Calculated properties

Within rev-vdW-DF2, solid Ti(O2CtBu)3(OtBu) (molecular lattice, space group P21, primitive-cell Z = 2) is found to have a mean r(Ti–O) of 2.062 angstrom, a shortest intermolecular H···H distance of 2.14 angstrom, a shortest intermolecular carbon–hydrogen contact distance of 2.74 angstrom and a shortest intermolecular oxygen–carbon contact distance of 3.22 angstrom.
solid Ti(C11H19O4)2(NMe2)2 (C11H19O4 has SMILES CC(C)(C)OC(=O)C=C([O-])OC(C)(C)C) (molecular crystal, sp. gr. P-1, Z(primitive) = 4) was studied in rev-vdW-DF2, where its mean r(Ti–O) equals 2.058 angstrom, its mean r(Ti–N) equals 1.936 angstrom, its shortest intermolecular oxygen–hydrogen contact distance equals 2.40 angstrom, its shortest intermolecular H···H distance equals 2.15 angstrom and its shortest intermolecular carbon–hydrogen contact distance equals 2.76 angstrom.
solid Ti(C6H6NO)2(OiPr)2 (C6H6NO has SMILES [O-]Cc1ccccn1) (molecular crystal, sp. gr. P21/c, Z(primitive) = 4) was studied in rev-vdW-DF2, where its mean r(Ti–O) equals 1.890 angstrom, its mean r(Ti–N) equals 2.255 angstrom, its shortest intermolecular oxygen–hydrogen contact distance equals 2.28 angstrom, its shortest intermolecular carbon–hydrogen contact distance equals 2.67 angstrom, its shortest intermolecular H···H distance equals 2.16 angstrom and its shortest intermolecular titanium–carbon contact distance equals 4.01 angstrom.